Simulation summary

amorphous In-Ga oxide (In:Ga = 1:1), O atom (bonded to 2 In and 1 Ga; 3.24 Å from the defect) at an O vacancy holding one H (charge +1; as H on metal; the missing O was bonded to 1 In and 2 Ga; nearest metals Ga at 1.6 Å, In at 2.2 Å, Ga at 2.8 Å, In at 3.4 Å and Ga at 3.6 Å)
functional: HSE06 on r2SCAN geometries
remark: such values missed their lab check; a learned potential made the glass; includes a lasting rearrangement of the glass
quadrupole coupling C_Q of ¹⁷O: 6.63 MHz

amorphous multicomponent oxide with In, Ga and Zn cations in a mole ratio of 1:4:1, O atom (bonded to 3 Ga at 1.90 to 1.92 Å), defect-free, melt-quenched sample 6
functional: HSE06 on r2SCAN geometries
remark: such values missed their lab check; a learned potential made the glass
quadrupole coupling C_Q of ¹⁷O: 6.15 MHz

amorphous In-Ga-Zn oxide (In:Ga:Zn = 10:1:1), In atom (neighbours O at 2.13, 2.17, 2.27 and 2.34 Å; H at 1.84 and 1.87 Å; nearest metal In at 2.96 Å; 1.81 Å from the defect) at an O vacancy holding two H (charge 0; as two H on metals; the missing O was bonded to 2 In and 1 Ga; nearest metals In at 1.8 Å, In at 2.1 Å, Ga at 2.9 Å, In at 3.2 Å and In at 3.5 Å)
functional: HSE06 ΔSCF on r2SCAN geometries
remark: not checked against measurements; a learned potential made the glass
core-level In 3d binding-energy shift (relative to its element's mean in the defect-free film): 0.06 eV

Ca,Ta-codoped polar orthorhombic Hf0.5Zr0.5O2 (Pca2₁) with 6.25% Ca and 12.5% Ta on the cation sites, no applied stress, random alloy modelled by one Hf13Zr13Ta4Ca2O64 SQS, single-domain, axis convention: 1 the longest axis, 3 parallel to P on the fluorite-referenced branch
functional: DFT-LDA
remark: not checked against measurements
piezoelectric constant e33: -1.76 C/m²
piezoelectric constant e31: -1.32 C/m²
piezoelectric constant e32: -1.53 C/m²
piezoelectric constant e15: -0.10 C/m²
piezoelectric constant e24: 0.83 C/m²

lanthanum-doped tetragonal ZrO2 (space group P42/nmc) with La on 12.5% of its cation sites and compensating vacancies on 3.12% of its O sites, +2% biaxial strain relative to the polar phase's (001) plane, lowest-energy orientation for this phase, one Zr28La4O62 SQS cell
functional: DFT-LDA
remark: the same calculation in r2SCAN+rVV10 missed its lab check; the polar phase is strongly distorted; the tetragonal cell is distorted, and is tetragonal only on average
energy relative to the polar Pca21 film: -33.3 meV per formula unit

La,H-codoped polar orthorhombic Hf0.5Zr0.5O2 (Pca2₁) with La on 6.25% of cation sites and H on 3.12% of anion sites, fully relaxed, one Hf15Zr15La2O62H2 SQS, lowest unconstrained polarization switching pathway found for 32 f.u.
functional: GGA-PBEsol
remark: not checked against measurements
switching barrier: 40.1 meV per formula unit

hydroxylated cubic bixbyite In2O3(111) (3.4 bridging OH/nm²), C atom (in C12H33HfN4; bonded to 2 H, N and C; C-N 1.46 Å, C-C 1.52 Å; one of 2 alike) of reacted Hf(NEtMe)4 (turned into C12H33HfN4 (with H from the slab, on O)), coverage 0.56 × 10¹⁴ cm⁻²
functional: HSE06 ΔSCF on r2SCAN+rVV10 geometries
remark: not checked against measurements; other products may be lower
core-level C 1s binding-energy shift (relative to C bonded to 2 H, N and C in gaseous Hf(NEtMe)4): -0.85 eV

the gas-phase dissociative ionization e⁻ + GaCl3(SMe2) → GaCl2(SMe2) + Cl⁺ + 2 e⁻
functional: CCSD(T)//ωB97X-D3(BJ)
remark: not checked against measurements
thermochemical threshold energy at 0 K: 17.34 eV

a single Au adatom on hydroxylated α-Al2O3(0001), with 15.3 bridging OH per nm²
functional: transition-state theory on PBEsol with r2SCAN+rVV10's prefactor
remark: the same calculation in r2SCAN+rVV10 missed its lab check on barriers
rate per path of hopping in the easiest direction (25 °C): 160000 s⁻¹
rate per path of hopping in the easiest direction (100 °C): 4.2e+06 s⁻¹
rate per path of hopping in the easiest direction (250 °C): 1.8e+08 s⁻¹
rate per path of hopping in the easiest direction (400 °C): 1.4e+09 s⁻¹

cubic ordered Mg0.125Zn0.875Se (space group F-43m, no. 216), C-for-Se substitution, ordered alloy, 16e Wyckoff site, mixed Zn3Mg1 coordination shell, average bond length 2.47 Å
functional: G₀W₀@r2SCAN + r2SCAN relaxation energies
remark: the host's gap may be too narrow; not converged with the cell's size; not checked against measurements
transition level above valence band (-1/-2): 2.06 eV

Ga–N bond cleavage in Ga(NH2)2(NH3)-NHGa(NH2)2(NH3) (a cluster model of GaN) by HF2⁻ in aqueous solution, 3 extra explicit H2O, [etchant] = 1 M, incoming ligand coordinates to the metal first
functional: ωB97M-V/C-PCM//B3LYP-D4
remark: this method missed its lab check; includes the metal's uptake of water; the metal may hold too few waters; forms with a further bridge, which can be much lower, were left out
Gibbs energy of the reactant complex relative to the separated reactants (25 °C): -88.8 kJ/mol
Gibbs energy of the first transition state relative to the separated reactants (Ga-F forms, 25 °C): -48.9 kJ/mol
Gibbs energy of the intermediate relative to the separated reactants (with the bond whole and a new group other than water on the metal, 25 °C): -69.2 kJ/mol
Gibbs energy of the second transition state relative to the separated reactants (Ga-N breaks, 25 °C): -37.4 kJ/mol
Gibbs energy of the product complex relative to the separated reactants (25 °C): -79.5 kJ/mol

reaction ScCp3* → ScCp2* + (Cp)* on Sc/Si-terminated ScSi(010) (axes c < a < b)
functional: harmonic transition-state theory on optB88-vdW//rev-vdW-DF2
remark: the same calculation in rev-vdW-DF2 missed its lab check on barriers; an adsorbate's ring lies on the surface, and has nearly left its metal; only an estimate, as no saddle converged
log10 of the forward rate constant in s⁻¹ (200 °C): 12.8
log10 of the forward rate constant in s⁻¹ (300 °C): 12.9
log10 of the forward rate constant in s⁻¹ (400 °C): 12.9

tetragonal strontium titanate, Pt-for-Ti substitution, μ_tot(q = +1) = 1 μB, μ_tot(q = 0) = 0 μB
functional: HSE06 + one-dimensional multiphonon theory
remark: the carrier changes its orbital on the way; depends on the cell's size; may include a distortion of the host itself; from an extrapolated curve; such values missed their lab check badly, and real capture can be far faster
direct multiphonon capture cross-section at 300 K (hole capture at charge 0): 5.6e-16 cm²
direct multiphonon capture cross-section at 150 K (hole capture at charge 0): 8.4e-16 cm²
direct multiphonon capture cross-section at 450 K (hole capture at charge 0): 4.3e-16 cm²
direct multiphonon capture coefficient at 300 K (hole capture at charge 0): 3.7e-09 cm³/s
activation energy of the capture cross-section near 300 K (hole capture at charge 0): -0.02 eV

silver-doped tetragonal HfO2 (space group P42/nmc) with Ag on 6.25% of its cation sites and compensating vacancies on 4.69% of its O sites, σ = 0, single SQS configuration, Hf30Ag2O61
functional: r2SCAN+rVV10
remark: not checked against measurements; the tetragonal cell is distorted, and is tetragonal only on average
Hill bulk modulus: 212 GPa
Hill shear modulus: 79 GPa

gallium nitride, O–Fe complex (O(N)–Fe(Ga)), charge +1, spin 5/2, about Cs symmetry, nucleus: Ga with 4 N at 1.94 to 1.95 Å, 3.2 Å from the atom with the most spin, mean of 2 alike
functional: HSE06 hybrid DFT
remark: the isotropic part lacks core polarization
isotropic ⁶⁹Ga hyperfine coupling a: 6.55 MHz
axial ⁶⁹Ga hyperfine coupling b (A∥ = a + 2b): 1.16 MHz

bare Co(0001) surface, reaction WF6 → WF5* + F* (dissociative adsorption), 0.84 nm² surface cell
functional: transition-state theory on rev-vdW-DF2//r2SCAN+rVV10
remark: r2SCAN+rVV10 missed its lab check on barriers; a higher saddle may lie on the way; the saddle covers only a later part of the step
log10 of the rate of crossing the barrier in s⁻¹ (from the gas at 1 Torr, per free site, 100 °C): 1.9
log10 of the rate of crossing the barrier in s⁻¹ (from the gas at 1 Torr, per free site, 200 °C): 1.6
log10 of the rate of crossing the barrier in s⁻¹ (from the gas at 1 Torr, per free site, 300 °C): 1.5
log10 of the rate of crossing the barrier in s⁻¹ (from the gas at 1 Torr, per free site, 400 °C): 1.4

bulk CuBr crystal (space group F-43m), etch reaction CuBr(s) + CO(g) → CuBr(CO)(g)
functional: ωB97M-V//r2SCAN+rVV10
remark: only r2SCAN+rVV10 has a lab check's verdict
overall reaction energy per atom removed: 0.81 eV

Ga dangling bond with three N back-bonds plus an added O atom near the interface between Al2SiO5 and GaN(0001), 0.8 Å deep in GaN, interface 1, Ga-face (0001) GaN/Al2SiO5
functional: HSE06 hybrid DFT
remark: one site in one model; the passivant also bonds to other atoms
net spin moment (charge state +1): 0.00 μB
length of the O atom's shortest bond, to O (charge state +1): 1.451 Å
intrinsic atomic orbital (IAO) charge of the O atom (charge state +1): -0.43 e

reactant complex of the gas-phase protolysis WH2Cp2 + CH3C(O)OH → WH(CH3C(O)O)Cp2 + H2, total electron spin 0
functional: ωB97X-D3(BJ)
entropy at 298 K and 1 bar relative to the separated reactants: -155.6 J/(mol K)
total Hirshfeld charge on the first reactant's atoms: 0.06 e

(100)-(2×1) Si0.5Ge0.5 with one Cl on each dimer atom, etch step (*Ge)(*Si)GeCl2 + Cl(g) → (*Si)GeCl3 + *Ge• (Cl• breaking the Ge-Ge back bond; once the site has reacted with 1 Cl2), at a site where one Ge atom starts bonded to Cl at 2.18, Cl at 2.27, Si at 2.44, Ge at 2.53 Å, 1.22 nm² cell
functional: r2SCAN+rVV10
remark: includes the strain of a crowded layer; one random arrangement of the alloy; without the halogen atom's spin-orbit coupling
zero-point correction to the adsorption energy before reaction: 0.01 eV
zero-point correction to the reaction energy (from the separated reactants to the product): 0.04 eV

polar orthorhombic (Pca21) Hf0.5Zr0.5O2 with Sr on 3.12% of the cation sites and compensating vacancies on 1.56% of the O sites, clamped to the polar phase's (111) plane at +2% biaxial strain, in its own lowest orientation, one quasi-random Zr16Hf15SrO63 cell
functional: GGA-PBEsol
remark: not checked against measurements
shortest edge of the pseudocubic cell: 5.083 Å
middle edge of the pseudocubic cell: 5.111 Å
longest edge of the pseudocubic cell: 5.295 Å

interstitial Ga near the interface of amorphous HfO2 on amorphous In3GaZn2O8, 0.0 Å into the amorphous In3GaZn2O8 from interface 2, bonded to 4 O at charge +3, bonded to 1 Ga + 3 O at charge +1, Fermi level at the VBM of amorphous In3GaZn2O8, against α-Ga
functional: r2SCAN meta-GGA
remark: one site in one model; includes a wider rearrangement of the stack; not converged with the cell's size; not checked against measurements
formation energy (charge +3): -4.99 eV
formation energy (charge +2): -1.78 eV
formation energy (charge +1): -0.38 eV

2H-molybdenum disulfide, C–C complex (C(S)–C(S)), 2H polytype, at the measured lattice, charge -2, D3h symmetry, atom: the other of the defect's two C, with 1 C and 3 Mo as neighbours
functional: r2SCAN meta-GGA
on-site force constant (stiffest axis, with all other atoms held): 20.3 eV/Å²
on-site force constant (middle axis, with all other atoms held): 20.1 eV/Å²
on-site force constant (softest axis, with all other atoms held): 14.5 eV/Å²

m-hafnium oxide, Mg interstitial, charge state +2
functional: HSE06 hybrid DFT
distance from Mg to O (the 5th nearest O): 2.09 Å
stretching force constant between Mg and O (the 5th nearest O): 1.7 eV/Å²
distance from Mg to Hf (the nearest Hf): 2.50 Å
stretching force constant between Mg and Hf (the nearest Hf): 10.4 eV/Å²

Si3H8* dissociation into SiH3SiH2SiH2* and H* on Si-terminated CoSi2(111) with 9.0 preadsorbed Cl atoms per nm², surface cell area 1.12 nm²
functional: rev-vdW-DF2
remark: not checked against measurements; the surface itself rearranges; the layer rearranges into a higher form than its reference, and a lower one may exist; may include a further rebuilding of the surface
reaction energy (each species adsorbed separately): 0.44 eV

Cu(111) loaded with 9.1 Cl per nm², starting from the bare surface, one impact of a neutral 25 eV Ar atom, along the normal, aimed 0.1 Å from the highest Cu atom, closest distance of the line 1.83 Å to Cl 1.6 Å above the top and 1.97 Å to Cl 1.6 Å above the top, with the slab at 0 K, depths taken from the host's highest atom, positive beneath, negative above
functional: r2SCAN molecular dynamics
remark: one trajectory, not a mean
kinetic energy of the slab (at 81.1 fs): 16.87 eV
kinetic energy of the slab (at 114.7 fs): 12.97 eV
kinetic energy of the slab (at 145.1 fs): 9.51 eV
kinetic energy of the slab (at 176.4 fs): 7.83 eV
kinetic energy of the slab (at 207.6 fs): 12.29 eV
kinetic energy of the slab (at 247.8 fs): 9.22 eV

amorphous Al2O3 between Mo(110) electrodes with 6.2 more O per nm², Mo atom (bonded to 1 O at 2.47 Å, 1 Cl at 2.48 Å and 9 Mo at 2.53 to 3.23 Å; bonded to the added Cl; in the electrode's outer plane) at interstitial Cl (2.2 Å into the amorphous Al2O3 from the electrode's outer plane) in a stack
functional: r2SCAN ΔSCF
remark: atoms' shifts narrowly missed their lab check; one small model of the interface; the stack has a lower, rebuilt form; includes a wider rearrangement of the stack
core-level Mo 3d binding-energy shift (relative to the same atom without the defect): -0.39 eV

amorphous In-Zn mixed oxide with a molar In-to-Zn ratio of 5:1, 60 In atoms, defect-free, melt-quenched sample 3
functional: HSE06 on r2SCAN geometries
remark: such values missed their lab check, which had only other elements; a learned potential made the glass
mean size of the quadrupole coupling C_Q of ¹¹⁵In (over all): 221 MHz
mean size of the quadrupole coupling C_Q of ¹¹⁵In (over the 28 bonded to 5 O): 224 MHz
mean size of the quadrupole coupling C_Q of ¹¹⁵In (over the 30 bonded to 6 O): 213 MHz

one Si atom on free-standing graphene with a 21.8° tilt boundary of pentagons and heptagons
functional: RPBE-D3(0) on r2SCAN+rVV10 geometries
remark: r2SCAN+rVV10 missed the one such barrier measured; bonds of the sheet break open; a lower site may be missing; the atom probably desorbs more easily than it passes; partly strain, at r2SCAN+rVV10's lattice constant
barrier to pass through the sheet from where it lands: 3.36 eV

unpassivated Si(111)-2×2 surface with silicon adatoms, reaction H2Se(g) → SeH* + H* (dissociative adsorption; SeH goes to the Si adatom and H to the Si rest atom) at an adatom and the nearest rest atom (bare Si and bare Si), 1.54 nm² surface cell
functional: rev-vdW-DF2//r2SCAN+rVV10
remark: not checked against measurements
reaction energy (from the separated reactants to the product): -2.18 eV

the reaction N2H4* → NH2NH* + H* on Ru(0001) precovered with 2.0 tmm per nm², 1.02 nm² cell, tmm: trimethylenemethane
functional: harmonic transition-state theory on r2SCAN+rVV10//rev-vdW-DF2
remark: the same calculation in rev-vdW-DF2 missed its lab check on clean surfaces' barriers; any barrier to entering the layer is left out
log10 of the reaction probability per collision from the gas (300 °C, if the layer doesn't block it): 0.0

amorphous Ga2O3 with one added water molecule (intact or forming two hydroxyl groups), mean over sites next to voids
functional: HSE06 (relaxed in HSE06)
remark: a learned potential made the glass; not checked against measurements, and a related check on crystals missed
energy as two hydroxyls less that as the whole molecule: -0.42 eV